Calculated properties

KLiTe (space group P4/nmm, #129); r2SCAN+rVV10, Reuss's bound at 300 K; Reuss bulk modulus at 300 K from dispersion-corrected r2SCAN: 20 GPa